GaIn₃PAs₃ (Pmm2, No. 25), ε_biax = -3% in the (001) plane, all other strains zero by PBEsol -> avg. NN distance rNN 2.455 Å, minimum distance from In to its nearest neighbors 2.494 Å, longest In–X distance (X = first-shell neighbor) 2.586 Å
tantalum niobium nitride (TaNbN₂) (P3m1, No. 156), ε = +2% along [112̄0], all other strain components zero by PBEsol -> avg. NN distance rNN 2.196 Å, minimum distance from Ta to its nearest neighbors 2.192 Å, longest Ta–X distance (X = first-shell neighbor) 2.219 Å
MgCu₂ intermetallic (P6/mmm, No. 191), at the lattice parameters of LaCu₂ by r2SCAN -> avg. NN distance rNN 2.705 Å, average Mg-site bond length (12 nearest neighbors) 3.145 Å
GaIn₂SbAs₄ (I4̄, No. 82), at the lattice parameters of In₂GaAlAs₄ by PBEsol -> avg. NN distance rNN 2.475 Å, average Sb-site bond length (4 nearest neighbors) 2.679 Å
GeS₂, two-dimensional structure, under an in-plane biaxial strain of +0.8% by PBE -> avg. NN distance rNN 2.270 Å, thickness between the outermost atoms 2.842 Å, minimum distance from S to its nearest neighbors 2.270 Å, longest S–X distance (X = first-shell neighbor) 2.270 Å
manganese boride (MnB₂) (P6/mmm, No. 191), under +2.25% shear between [112̄0] and [0001] by PBE (remark: not the ground state) -> avg. NN distance rNN 1.896 Å, minimum distance from B to its nearest neighbors 1.723 Å, longest B–X distance (X = first-shell neighbor) 1.723 Å
NiCd₃ intermetallic (Pm3̄m, No. 221), at the lattice parameters of PdCd₃ by PBEsol -> avg. NN distance rNN 2.942 Å, average Ni-site bond length (12 nearest neighbors) 2.942 Å
NbSiC₂ (R3m, No. 160), under +2.25% shear between [11̄00] and [112̄0] by PBE -> avg. NN distance rNN 1.962 Å, minimum distance from Si to its nearest neighbors 1.920 Å, longest Si–X distance (X = first-shell neighbor) 1.959 Å
siderite (FeCO3) (R-3c), +2.25% shear strain between [1-100] and [0001] by PBEsol -> avg. NN distance rNN 1.455 Å, minimum distance from Fe to its nearest neighbors 2.092 Å, longest Fe–X distance (X = first-shell neighbor) 2.127 Å
η-AuSn4 (Ccce), -2.25% biaxial strain in the (001) plane, other dimensions held by PBEsol -> avg. NN distance rNN 2.820 Å, minimum distance from Sn to its nearest neighbors 2.820 Å, longest Sn–X distance (X = first-shell neighbor) 2.966 Å
BaFe2SnO6 (R3), on the lattice of BaFe2TiO6 by PBEsol -> avg. NN distance rNN 1.997 Å, average Sn-site bond length (6 nearest neighbors) 2.093 Å
lead zirconium bromide (PbZrBr₆), two-dimensional structure, under an in-plane biaxial strain of -1.5% by r2SCAN -> avg. NN distance rNN 2.687 Å, thickness between the outermost atoms 3.115 Å, minimum distance from Pb to its nearest neighbors 3.004 Å, longest Pb–X distance (X = first-shell neighbor) 3.004 Å
zirconium tantalum germanide (ZrTaGe₂) (Pmmm, No. 47), at the lattice parameters of ZrTaSi₂ by PBE -> avg. NN distance rNN 2.669 Å, average Ge-site bond length (4 nearest neighbors) 2.669 Å
In₄N₃Cl₃, two-dimensional structure by LDA -> avg. NN distance rNN 2.205 Å, thickness between the outermost atoms 5.978 Å, lattice parameter a 3.424 Å, cell parameter along the b axis 17.40 Å, In-site bond distance averaged over the first neighbor shell 2.206 Å
TiCaO₂Te (P3m1, No. 156), under +6.75% shear between [0001] and [11̄00] by PBE -> avg. NN distance rNN 2.211 Å, minimum distance from O to its nearest neighbors 1.906 Å, longest O–X distance (X = first-shell neighbor) 2.692 Å
tin silicide (SnSi₇) (P4̄3m, No. 215), at the lattice parameters of GeSi₇ by PBE -> avg. NN distance rNN 2.364 Å, average Sn-site bond length (4 nearest neighbors) 2.502 Å
magnesium zinc oxide (MgZnO₂) (P4̄m2, No. 115), ε_biax = +1% in the (001) plane, all other strains zero by PBE -> avg. NN distance rNN 2.006 Å, minimum distance from O to its nearest neighbors 2.001 Å, longest O–X distance (X = first-shell neighbor) 2.020 Å
Ti₃SiC₄ (P4̄3m, No. 215), at the lattice parameters of Sn₃SiC₄ by r2SCAN -> avg. NN distance rNN 2.069 Å, average Ti-site bond length (4 nearest neighbors) 2.137 Å
HfZrSi2O8 (I-4m2), -4.5% biaxial strain in the (110) plane, other dimensions held by PBEsol -> avg. NN distance rNN 1.668 Å, minimum distance from O to its nearest neighbors 1.591 Å, longest O–X distance (X = first-shell neighbor) 1.592 Å
titanium tin sulfide (TiSnS₄) (Pc, No. 7), ε_biax = +2.4% in the (001) plane, all other strains zero by PBEsol -> avg. NN distance rNN 2.454 Å, minimum distance from Ti to its nearest neighbors 2.375 Å
KRbAs₂F₁₂ (P1̄, No. 2), at the lattice parameters of CsKAs₂F₁₂ by PBEsol -> avg. NN distance rNN 1.912 Å, average Rb-site bond length (12 nearest neighbors) 3.109 Å
titanium vanadium oxide (TiVO₄) (Pmn2₁, No. 31), at the lattice parameters of TiMnO₄ by PBEsol -> avg. NN distance rNN 1.847 Å, average V-site bond length (6 nearest neighbors) 1.928 Å
beta-NaFeO2-type MgSiN₂, under +3.6% shear between [001] and [010] by PBEsol -> avg. NN distance rNN 1.826 Å, minimum distance from Mg to its nearest neighbors 2.066 Å, longest Mg–X distance (X = first-shell neighbor) 2.132 Å
ruthenium iridium oxide (Ru₃IrO₈) (P2/m, No. 10), under +3% shear between [100] and [001] by PBE -> avg. NN distance rNN 1.957 Å, minimum distance from Ir to its nearest neighbors 1.993 Å, longest Ir–X distance (X = first-shell neighbor) 1.999 Å
potassium sodium aluminum telluride (KNaAl₂Te₄) (I422, No. 97), ε = +3% along [001], all other strain components zero by PBEsol -> avg. NN distance rNN 2.878 Å, minimum distance from Te to its nearest neighbors 2.663 Å, longest Te–X distance (X = first-shell neighbor) 2.663 Å
strontium titanium tin oxide (Sr₂TiSnO₆) (P4/mmm, No. 123), under +1.12% shear between [001] and [100] by PBEsol -> avg. NN distance rNN 2.129 Å, minimum distance from Sn to its nearest neighbors 1.995 Å, longest Sn–X distance (X = first-shell neighbor) 2.034 Å
tantalum tungsten nitride (TaWN₂) (Imm2, No. 44), under +4.5% shear between [100] and [001] by PBE -> avg. NN distance rNN 2.199 Å, minimum distance from W to its nearest neighbors 2.204 Å, longest W–X distance (X = first-shell neighbor) 2.254 Å
Bi₂CSe (Cm, No. 8), at the lattice parameters of Bi₂CTe by PBE -> avg. NN distance rNN 2.545 Å, average Se-site bond length (6 nearest neighbors) 3.213 Å
platinum germanide (Pt₃Ge) (Pm3̄m, No. 221), at the lattice parameters of Pt₃Sn by r2SCAN -> avg. NN distance rNN 2.849 Å, average Ge-site bond length (12 nearest neighbors) 2.849 Å
TiSTe, two-dimensional structure, uniaxial Δa/a0 = +2%, with a the shortest lattice vector by r2SCAN -> avg. NN distance rNN 2.531 Å, thickness between the outermost atoms 3.040 Å, minimum distance from S to its nearest neighbors 2.400 Å, longest S–X distance (X = first-shell neighbor) 2.415 Å, lateral strain ε_lat (in-plane) -0.492 %
titanium tantalum silicide (TiTaSi₄) (C2/m, No. 12), ε_biax = +1% in the (001) plane, all other strains zero by PBEsol -> avg. NN distance rNN 2.504 Å, minimum distance from Ti to its nearest neighbors 2.586 Å, longest Ti–X distance (X = first-shell neighbor) 2.863 Å
barium lead zirconium oxide (Ba₂PbZr₃O₉) (P4/mmm, No. 123), at the lattice parameters of Ba₂PbTi₃O₉ by PBEsol -> avg. NN distance rNN 2.137 Å, average Zr-site bond length (6 nearest neighbors) 1.977 Å